DFT results

## amorphous Ga-Zn mixed oxide with a molar Ga-to-Zn ratio of 5:1, Ga atom (bonded to 4 O; to 5 O without the defect; 2.20 Å from the defect) at an O vacancy (charge +2; the missing O was bonded to 4 Ga; nearest metals Ga at 1.9 Å, Ga at 2.1 Å, Ga at 2.2 Å, Ga at 2.4 Å and Ga at 3.6 Å)
LAK on r2SCAN geometries results
remark: such values missed their lab check; a learned potential made the glass
⁷¹Ga quadrupolar coupling constant C_Q: 23.3 MHz

## zincblende Ge0.5Si0.5, interstitial sodium atom, ordered model, charge +1
r2SCAN results
onsite force constant Φ_ii of the sodium atom along any direction: 7.6 eV/Å²

## W_3 cluster on monolayer MoTe2, lowest flat-lying form
r2SCAN+rVV10 results
remark: the flat form isn't level
minimum W-W interatomic distance in the cluster: 2.21 Å
nearest-neighbor distance to a surface Te atom: 2.66 Å
overall charge state of the cluster from Bader charge analysis: 0.60 e
net Hirshfeld spin moment of the cluster: 0.0 Bohr magnetons
binding energy of the cluster to the surface, relative to the free cluster in the same frozen geometry (positive if bound): 3.49 eV

## the gas-phase dissociative ionization e⁻ + InMe2(nPr) → InMe(nPr)⁺ + CH3 + 2 e⁻
ωB97M-V//ωB97X-D3(BJ) results
remark: not checked against measurements
minimum energy thermochemically required for the reaction at 0 K: 8.39 eV